Calculated properties

SrH2S2 [P-3m1], sheet, 1 layer
functional: rVV10
orientationally averaged effective hole mass (harmonic average): 0.813 m_0

Hf2AlGe4 [P-4m2]
functional: GGA-PBEsol
elastic constant C33: 149.6 GPa
elastic constant C44: 72.04 GPa
isotropic Poisson ratio (VRH): 0.261

RuNiCu2Al4 [Amm2], neutral ruthenium monovacancy, 32-atom cell
functional: r²SCAN
average outward relaxation of the first-neighbor shell around the defect: -0.029 Å
displacement d_max of the most displaced host atom: 0.111 Å

ordered MgSb0.5As1.5 [Cmc21]
functional: r²SCAN
a-axis lattice constant: 12.86 Å
b lattice parameter: 7.379 Å
lattice parameter c: 6.973 Å
density ρ: 3.965 g/cm3
mean nearest-neighbour (NN) spacing: 2.582 Å
mean Sb–neighbor distance (4 nearest neighbors): 2.599 Å

CuAg3TiTe4 [I222]
functional: GGA-PBEsol
median photon energy of the optical transitions: 2.751 eV
formation energy referenced to the I-42m phases of Cu4TiTe4 and Ag4TiTe4: -9.683 meV atom⁻¹

Ir7Pt [Fm-3m], neutral iridium-on-platinum antisite, 32-atom cell, Ir-rich
functional: r²SCAN
E_f: -0.2 eV

RuRh4 [C2/m], neutral rhodium monovacancy, 30-atom cell
functional: GGA-PBEsol
electronic density of states near the Fermi level (within about 0.4 eV): 1.224 states/eV per atom

Fe2IrAl3 [P4/mmm]
functional: GGA-PBEsol
total magnetic moment per atom: 0.2 μB per atom

ordered Al2SiSe0.5S0.5 [I-4]
functional: HSE12
orientationally averaged effective hole mass (harmonic average): 0.562 m_0
formation energy referenced to the I-42d phases of Al2SiS and Al2SiSe: 3.317 meV atom⁻¹

ordered K1.5Na0.5PO3F [P-3m1]
functional: DSH
calculated largest eigenvalue gap in the neighborhood of the Fermi level: 9.617 eV
calculated occupied-unoccupied gap: 9.617 eV

Sr3La3ScSe8 [R-3m], neutral selenium monovacancy (5-fold site), 30-atom cell, from the pure elements
functional: WC
remark: doubtful: it includes the strain energy of another functional's geometry
E_f: 5.0 eV

SrZn2AlSi [I4mm], neutral silicon monovacancy, 25-atom cell, from the pure elements
functional: GGA-PBEsol
E_f: 1.9 eV